Calculated properties

HBr on alpha-cristobalite SiO2(101) bearing 4.9 surface F per nm², non-dissociative adsorption, θ = 0.61 nm⁻² | r2SCAN+rVV10 (remark: not checked against measurements) | adsorption energy (negative if bound) -0.24 eV
CO2 adsorbed on β-Si3N4(0001) with 6.0 NH2 and 6.0 NH per nm², coverage 0.67 per nm², intact | ωB97M-V//r2SCAN+rVV10 (remark: not checked against measurements) | adsorption energy (negative if bound) -0.28 eV
AlI3 adsorbed on the Mo(111) surface | rev-vdW-DF2 (remark: this method missed its lab check) | adsorption energy (negative if bound) -4.64 eV | formation energy (against Al(s), HI(g) and H2(g)) -7.36 eV
H2O adsorbed on Si(100)-(2×1), with one Br on each dimer atom, coverage 0.85 per nm², intact | rev-vdW-DF2//r2SCAN+rVV10 (remark: not checked against measurements) | adsorption energy (negative if bound) -0.23 eV
SiH3(NiPr2) adsorbed on amorphous Al2O3 with 7.2 F per nm², non-dissociative adsorption, θ = 0.90 nm⁻² | r2SCAN+rVV10 (remark: not checked against measurements; one small patch, and a learned potential made the glass; the surface is metastable, as it has a lower form; a bond of the surface opens) | adsorption energy (negative if bound) -1.28 eV
aniline adsorbed on GaN(0001), with NH2 on three in four of the top Ga atoms and NH3 on the rest, non-dissociative adsorption, θ = 0.95 nm⁻² | rev-vdW-DF2//r2SCAN+rVV10 (remark: not checked against measurements; the slab has an unscreened polarization field) | adsorption energy (negative if bound) -0.56 eV
MeCHO adsorbed on hydroxylated monoclinic HfO2(-111), with 2.3 terminal OH and 2.3 bridging OH per nm², non-dissociative adsorption, θ = 0.76 nm⁻² | r2SCAN+rVV10 (remark: not checked against measurements; a bond of the surface opens) | adsorption energy (negative if bound) -1.46 eV
CHF3 on mono-Cl-terminated Ge(100)-(2×1), both dimer atoms carrying one Cl each, non-dissociative adsorption, θ = 0.78 nm⁻² | RPBE-D3//r2SCAN+rVV10 (remark: not checked against measurements) | adsorption energy (negative if bound) -0.13 eV
C2H6 adsorbed on the clean m-ZrO2(-111) surface, non-dissociative adsorption, θ = 0.75 nm⁻² | rev-vdW-DF2//r2SCAN+rVV10 | adsorption energy (negative if bound) -0.32 eV
H2 on hydroxylated anatase TiO2(001) with 4.7 terminal OH per nm², non-dissociative adsorption, θ = 0.78 nm⁻² | HSE06-D3//r2SCAN+rVV10 (remark: not checked against measurements; the real surface's reconstruction is left out) | adsorption energy (negative if bound) -0.11 eV
PCl3 over Ru(0001) partly covered by a (2×2) O adlayer of one-quarter monolayer in hcp threefold hollows, non-dissociative adsorption, θ = 0.99 nm⁻² | r2SCAN+rVV10 (remark: not checked against measurements; at best metastable, as a reacted form is lower in r2SCAN+rVV10) | adsorption energy (negative if bound) -2.10 eV